Simulation summary

A Tc substitutional on Ti (Tc(Ti)) in rutile TiO2 in P42/mnm, no. 136 (charge +1, spin 1, about C2 symmetry, nucleus: Ti with 6 O at 1.93 to 1.99 Å, 3.58 Å from the atom with the most spin, mean of 2 alike) was studied in DFT-HSE06 (remark: hardly checked against measurements for such a metal), where its A_iso(⁴⁷Ti) equals -1.11 MHz and its ⁴⁷Ti anisotropic hyperfine coupling b (A∥ = a + 2b) equals -0.22 MHz.
Be on Al's site next to Ti on Al's site in wurtzite AlN in P63mc (charge -1, spin 1/2, about Cs symmetry, nucleus: Ti with 5 N at 1.91 to 2.74 Å, part of the defect and with the most spin) was studied in r2SCAN on HSE06 geometries (remark: transition-metal guests' couplings missed their lab check; much of the isotropic part may be the PAW potential's error; the orbital term is left out, and may be large; in a test radical the isotropic part was over 25% off the all-electron value), where its A_iso(⁴⁷Ti) equals 26.8 MHz.
Within DFT-HSE06, B on Si's site next to Ti on Hf's site in HfSiO4 in I41/amd (charge 0, spin 1/2, about Cs symmetry, nucleus: Ti with 8 O at 1.98 to 2.28 Å, part of the defect, 2.03 Å from the atom with the most spin) (remark: transition-metal guests' couplings missed their lab check; a lower, rearranged state exists; much of the isotropic part may be the PAW potential's error; the orbital term is left out, and may be large) is found to have an A_iso(⁴⁷Ti) of 3.41 MHz.
The complex formed by a N substitutional on O and a Ti substitutional on In (N(O)–Ti(In)) in bixbyite In2O3 in Ia-3, no. 206 (charge +1, spin 1/2, on the In site with 6 O at a mean 2.19 Å, about C1 symmetry, nucleus: Ti with 5 O at 1.90 to 2.19 Å and 1 N at 2.02 Å, part of the defect, 2.02 Å from the atom with the most spin) was studied in DD-PBE0 on HSE06 geometries (remark: transition-metal guests' couplings missed their lab check; this charge is never the stable one), where its A_iso(⁴⁷Ti) equals 5.16 MHz and its ⁴⁷Ti anisotropic hyperfine coupling b (A∥ = a + 2b) equals 0.13 MHz.
Within PBEsol on HSE06 geometries, a W substitutional on Ti (W(Ti)) in tetragonal SrTiO3 (charge +1, spin 1/2, about C1 symmetry, nucleus: Ti with 6 O at 1.88 to 2.03 Å, 3.95 Å from the atom with the most spin) (remark: hardly checked against measurements for such a metal; much of the isotropic part may be the PAW potential's error; some of the distortion may be the host's own; the orbital term is left out, and may be large) is found to have an A_iso(⁴⁷Ti) of 3.00 MHz.